{"formula": "Sc2Ag12Al7", "sg": "No. 147", "xc": "r2SCAN", "avg. Bader vol. (Sc) [Å3]": 12.1, "avg. Bader vol. (Ag) [Å3]": 20.3, "avg. Bader vol. (Al) [Å3]": 13.3}
{"formula": "BaSrBiAt", "sg": "R3m", "xc": "r2SCAN+rVV10", "avg. Bader vol. (Ba) [Å3]": 31.6, "avg. Bader vol. (Sr) [Å3]": 22.9, "avg. Bader vol. (Bi) [Å3]": 61.7, "avg. Bader vol. (At) [Å3]": 62.0}
{"formula": "YFeGe", "sg": "No. 139", "xc": "r2SCAN", "avg. Bader vol. (Y) [Å3]": 16.9, "avg. Bader vol. (Fe) [Å3]": 14.5, "avg. Bader vol. (Ge) [Å3]": 25.5}
{"formula": "C15H17NO5S2", "sg": "No. 4", "xc": "r2SCAN+rVV10", "avg. Bader vol. (C) [Å3]": 9.4, "avg. Bader vol. (H) [Å3]": 5.5, "avg. Bader vol. (O) [Å3]": 16.6, "avg. Bader vol. (N) [Å3]": 13.5, "avg. Bader vol. (S) [Å3]": 22.1}
{"formula": "Co5Ir", "sg": "No. 59", "xc": "r2SCAN", "avg. Bader vol. (Co) [Å3]": 10.6, "avg. Bader vol. (Ir) [Å3]": 16.9}
{"formula": "Rb3MnO3", "sg": "No. 14", "xc": "r2SCAN+U", "avg. Bader vol. (Rb) [Å3]": 25.7, "avg. Bader vol. (Mn) [Å3]": 12.3, "avg. Bader vol. (O) [Å3]": 17.6}
{"formula": "HfCoBC", "sg": "No. 129", "xc": "r2SCAN", "avg. Bader vol. (Hf) [Å3]": 11.2, "avg. Bader vol. (Co) [Å3]": 10.7, "avg. Bader vol. (B) [Å3]": 6.3, "avg. Bader vol. (C) [Å3]": 13.0}
{"formula": "Cs2SnW3O12", "sg": "No. 5", "xc": "r2SCAN", "avg. Bader vol. (Cs) [Å3]": 36.4, "avg. Bader vol. (Sn) [Å3]": 9.7, "avg. Bader vol. (W) [Å3]": 8.8, "avg. Bader vol. (O) [Å3]": 14.4}
{"formula": "C28H28Cl6Fe2N4O2S2", "sg": "No. 2", "xc": "r2SCAN+rVV10", "avg. Bader vol. (N) [Å3]": 13.3, "avg. Bader vol. (H) [Å3]": 5.8, "avg. Bader vol. (Fe) [Å3]": 10.2, "avg. Bader vol. (C) [Å3]": 9.4, "avg. Bader vol. (O) [Å3]": 16.5, "avg. Bader vol. (S) [Å3]": 32.1}
{"formula": "CaLaPt4In2", "sg": "P-6m2", "xc": "r2SCAN", "avg. Bader vol. (Ca) [Å3]": 12.8, "avg. Bader vol. (La) [Å3]": 20.5, "avg. Bader vol. (Pt) [Å3]": 24.6, "avg. Bader vol. (In) [Å3]": 19.0}
{"formula": "BaCO3", "sg": "No. 59", "xc": "r2SCAN", "avg. Bader vol. (Ba) [Å3]": 22.8, "avg. Bader vol. (C) [Å3]": 3.0, "avg. Bader vol. (O) [Å3]": 13.6}
{"formula": "Ir2Ga", "sg": "No. 36", "xc": "r2SCAN", "avg. Bader vol. (Ir) [Å3]": 16.3, "avg. Bader vol. (Ga) [Å3]": 9.9}
{"formula": "Na3ThI7", "sg": "Cm", "xc": "r2SCAN+rVV10", "avg. Bader vol. (Na) [Å3]": 10.7, "avg. Bader vol. (Th) [Å3]": 23.4, "avg. Bader vol. (I) [Å3]": 53.2}
{"formula": "ScZr2Ti2", "sg": "No. 127", "xc": "r2SCAN", "avg. Bader vol. (Sc) [Å3]": 14.2, "avg. Bader vol. (Zr) [Å3]": 23.8, "avg. Bader vol. (Ti) [Å3]": 22.4}
{"formula": "Ba6Bi2AsS", "sg": "P21/c", "xc": "r2SCAN+rVV10", "avg. Bader vol. (Ba) [Å3]": 34.7, "avg. Bader vol. (Bi) [Å3]": 67.8, "avg. Bader vol. (As) [Å3]": 46.1, "avg. Bader vol. (S) [Å3]": 37.3}
{"formula": "C12H8O2N4", "sg": "No. 12", "xc": "r2SCAN+rVV10", "avg. Bader vol. (C) [Å3]": 9.8, "avg. Bader vol. (H) [Å3]": 5.5, "avg. Bader vol. (O) [Å3]": 15.3, "avg. Bader vol. (N) [Å3]": 12.0}